Task: estimate the ωB97M-V/SMD//B3LYP-D4 result for GeH(OH)2–GeH3 in aqueous solution (before any attack on the bond shown by the dash).
Answer: Ge-Ge Wiberg bond order (bond to the leaving group) 0.94, intrinsic atomic orbital charge on the central Ge 1.05 e, intrinsic atomic orbital charge on the leaving Ge 0.25 e, HOMO energy -9.793 eV and LUMO energy (may be a diffuse state) 1.009 eV

Q: What does ωB97M-V/SMD//B3LYP-D4 give for the first transition state in the aqueous cleavage of the Ge-Ge bond of GeH2F-GeH3 (a cluster model of germanium) by F⁻ (3 further explicit waters, etchant at 1 mol/L, direct path with no adduct; at this point: Ge-F forms, Ge-O forms and Ge-Ge breaks)?
A: The Ge-Ge Wiberg bond order (bond to the leaving group) is 0.20, the intrinsic atomic orbital charge on the central Ge is 1.21 e and the intrinsic atomic orbital charge on the leaving Ge is -0.37 e.